Computed values

FePC (#166) by PET-OMat-S (machine-learned potential) (remark: doubtful: it includes the strain energy of another functional's geometry) → formation energy 0.37 eV/atom